Simulation summary

At the DFT-PBEsol level, CdHg3Te4 in Amm2 shows an energy of formation of -0.2 eV/atom.
At the DFT (r2SCAN) level, AlCu2ScSe4 in Fmm2 shows a computed band gap of 1.4 eV.
According to DFT-PBEsol, La substituting for Ba in BaScCuTe3 in Cmcm (1 in 6) has a substitution energy of 0.6 eV.
According to r2SCAN+D3(BJ), a 2D sheet of MoSSe3W in Pm (2-layer slab) has a hole mass (harmonic mean over directions) of 1.225 m_e.
At the hybrid DFT (HSE06) level, GaI2 in Cm shows a computed widest gap near the Fermi level of 3.079 eV and a computed gap between filled and empty levels of 3.079 eV.
According to MACE-MPA-0 (machine-learned potential), AlAs3GaIn3P2 in Pm has a longitudinal speed of sound in a polycrystal of 4.555 km/s, a transverse speed of sound in a polycrystal of 2.379 km/s and an elastic Debye temperature of 267.5 K.
At the PET-OMat-S (machine-learned potential) level, a neutral selenium-on-sulfur antisite (Se_S) (site 3 of 3) in Hf4S3Se4Te in Pm (relative to the pure elements, supercell of 24 atoms) (remark: doubtful: it includes the strain energy of another functional's geometry) shows a defect formation energy of 0.4 eV.
At the DFT (r2SCAN) level, the neutral hydrogen interstitial (H_i) in Cu3Ga4La in P4/mmm (32-atom host supercell) shows a density of states within about 0.4 eV of the Fermi level of 0.398 states/eV per atom.